First-principles data

formula	system	method	remark	harmonic wavenumber (intensity-weighted mean) [cm-1]
Si(110) surface with all other sites capped by H	band of the bend of SiH bonded to three Si (mixed with the bend of SiH bonded to Ge and two Si; 4 modes per cell) at the reacting site after the step Cl* + H* → HCl(g) (at two bonded surface atoms (Si-Cl and Ge-H)), supercell cross-section 1.3 nm²	DFT (PBEsol)	the product may have lower forms	588
amorphous SiO2 with 4.1 OH per nm²	band of the bend of OH bonded to Si (2 modes per cell) at the reacting site after the step O-H* + Si(nPr)(OMe)3 → O-Si(nPr)(OMe)2* + MeOH, 1.5 nm² cell	rev-vdW-DF2	such values missed their lab check in r2SCAN+rVV10; one small patch, and a learned potential made the glass; the product may have lower forms	1031